Within LDA on r2SCAN+rVV10 geometries, a ferroelectric o-phase (Pca21) Hf0.5Zr0.5O2 (001) layer between two grounded Mo (110) contacts (single-domain ordered alloy film of 8 cation planes at a biaxial strain of +2%, atomically sharp contacts to bcc molybdenum strained to match it, polarization with respect to the cubic fluorite phase) (remark: the same calculation in HSE06 missed its lab check) is found to have an electron barrier height for polarization directed away from the interface of 1.26 eV, an electron SBH at the interface on the head side of the polarization vector of 1.17 eV, a hole barrier Φh at the interface with negative bound polarization charge of 2.71 eV and a hole barrier Φh at the interface with positive bound polarization charge of 2.80 eV.